[PET-MAD-S 1.6 (machine-learned potential)] Zn7MgSSe7 in #156: bulk modulus = 60 GPa
[PET-MAD-S 1.6 (machine-learned potential)] Ba2SbH in #129: bulk modulus = 31 GPa
[PBEsol] AgZn2AlO4 in I-42m: bulk modulus = 138 GPa
[PBEsol] AuSr2O2Cl in #166: bulk modulus = 55 GPa
[PET-OMat-S (machine-learned potential)] Co2TaB4 in #71: bulk modulus = 293 GPa
[PBEsol] InTaTiC in #186: bulk modulus = 167 GPa
[PET-OMAD-S (machine-learned potential)] Sn2W in #140: bulk modulus = 131 GPa
[PBEsol] TlRbGeCl5Br in #44: bulk modulus = 16 GPa